Calculated properties

With MACE-MPA-0 (machine-learned potential), we obtain for W$_2$MoN$_3$ (P$\bar{6}$m2) an energy of formation of -0.32 eV/atom.